{"compound": "monoclinic hafnium oxide", "system": "C_O-Zr_Hf associate, charge +3, spin 1/2, on the O site with 3 Hf at a mean 2.08 Å, about C1 symmetry, nucleus: O with 1 C at 1.38 Å, 1 Hf at 2.19 Å and 1 Zr at 2.22 Å, 1.38 Å from the atom with the most spin", "method": "PBEsol on HSE06 geometries", "isotropic ¹⁷O hyperfine constant A_iso [MHz]": -4.40, "anisotropic part b of the ¹⁷O hyperfine interaction (A∥ = a_iso + 2b) [MHz]": -18.2, "electric quadrupole interaction constant eQV_zz/h of O-17 [MHz]": -6.79, "spin-up minus spin-down electron count in the atom's Voronoi cell [electrons]": 0.112}